Simulation summary

With r²SCAN+rVV10, we obtain for hydroxylated anatase TiO₂(001) (4.7 terminal OH nm⁻²) after exchange of 3.1 OH nm⁻² for Br (simulation cell with a 1.28 nm² cross-section parallel to the surface) (remark: from a provisional projection) a mean Br-Ti ICOHP (added Br bonded to 2 Ti) of -2.51 eV and a mean Br-Ti bond order ICOBI (added Br bonded to 2 Ti) of 0.48.